formula, case, theory, remark, calculated change in Eg with doping (host-like valence edge to host-like conduction edge) [eV]
F-43m InSb host with zinc incorporated at 3.12% of the indium lattice positions (4.5×10²⁰ cm⁻³), "periodic array of neutral dopants, at the undoped r2SCAN+rVV10 lattice, no spin-orbit coupling", LAK on r²SCAN geometries, the same calculation in HSE06 missed its lab check, -0.007
ZnO (P63mc) at a doping level of 1.2×10²¹ cm⁻³ (2.78% substitution of Zn by V), "periodic array of neutral dopants, at the undoped r2SCAN lattice, no spin-orbit coupling", LAK on r²SCAN geometries, the same calculation in HSE06 missed its lab check, 0.044
2H-MoS2 (P63/mmc) with Te on 1% of the S sites (3.7×10²⁰ cm⁻³), "bulk layered crystal, periodic array of neutral dopants, at the undoped r2SCAN+rVV10 lattice, no spin-orbit coupling", r²SCAN on r²SCAN+rVV10 geometries, the same calculation in HSE06 missed its lab check, -0.017
ZnTe (F-43m) with N on 3.12% of the Te sites (5.6×10²⁰ cm⁻³), "periodic array of neutral dopants, at the undoped r2SCAN+rVV10 lattice, no spin-orbit coupling", TASK on r²SCAN geometries, the same calculation in HSE06 missed its lab check, -0.548
F-43m CdTe host with lithium incorporated at 6.25% of the cadmium lattice positions (9.0×10²⁰ cm⁻³), "periodic array of neutral dopants, at the undoped r2SCAN+rVV10 lattice, no spin-orbit coupling", r²SCAN, the same calculation in HSE06 missed its lab check, 0.142
2H-MoS2 (P63/mmc) with Sb on 2.08% of the S sites (7.7×10²⁰ cm⁻³), "bulk layered crystal, periodic array of neutral dopants, at the undoped r2SCAN+rVV10 lattice, no spin-orbit coupling", r²SCAN on r²SCAN+rVV10 geometries, the same calculation in HSE06 missed its lab check, -0.072
AlSb (F-43m) with Si on 6.25% of the Sb sites (1.1×10²¹ cm⁻³), "periodic array of neutral dopants, at the undoped r2SCAN+rVV10 lattice, no spin-orbit coupling", HSE06 on r²SCAN geometries, this method missed its lab check, -0.069
AlAs (F-43m) with 6.25% of the As atoms replaced by Si (1.4×10²¹ cm⁻³), "periodic array of neutral dopants, at the undoped r2SCAN lattice, no spin-orbit coupling", TASK on r²SCAN geometries, the same calculation in HSE06 missed its lab check, -0.221